Calculated properties

ordered Cd0.5Hg0.5Te (P3_121, no. 152), substitutional In on the Hg site, site fraction 1/9 by PET-OMat-S+D3(BJ) (machine-learned potential) -> ΔE_sub -0.2 eV
cubic Sc2O3, substitutional Ca on the Sc site (site 1 of 2), site fraction 1/16 by SevenNet-0 (machine-learned potential) -> ΔE_sub 2.9 eV
BaNi2Al9 (P6/mmm, no. 191), substitutional Ag on the Ni site, site fraction 1/4 by HSE06 -> ΔE_sub 2.9 eV
GaB5P6 (P1, no. 1), substitutional Ge on the B site (site 3 of 5), site fraction 1/10 by r2SCAN+rVV10+SOC (remark: doubtful: it includes the strain energy of another functional's geometry) -> ΔE_sub 2.3 eV
β-NiMn, substitutional Li on the Mn site, site fraction 1/16 by MACE-MPA-0 (machine-learned potential) -> ΔE_sub 0.1 eV
RuAsP (P2/m, no. 10), substitutional Sn on the As site, site fraction 1/8 by OFR2 (remark: doubtful: it includes the strain energy of another functional's geometry) -> ΔE_sub 1.7 eV
AgInSe2 (R-3m), Ta substituting for Ag, 1 in 13 by HSE06 (remark: doubtful: it includes the strain energy of another functional's geometry) -> ΔE_sub 0.2 eV
GeBi4Te7 (P-3m1, no. 164), substitutional Br on the Te site (site 3 of 4), site fraction 1/21 by r2SCAN+rVV10 -> ΔE_sub -0.2 eV